Calculated properties

Formula & Space group & Functional & Result \\
\hline
C12H8Br2FeN4 & Pnnm & r2SCAN+rVV10 shifted to the HSE06 gap & refractive index at 589 nm for light polarized along a 1.96; refractive index at 589 nm for light polarized along b 2.11; n$_c$(589 nm) 1.64 \\
KBeCmF$_6$ & P2$_1$/m, no. 11 & r2SCAN shifted to the HSE06 gap & refractive index for 589 nm light polarised at an angle of 52° to the a-axis 1.47; index of refraction at 589 nm for light polarized 29° from the c-axis 1.47; refractive index at 589 nm for light polarized along b 1.48 \\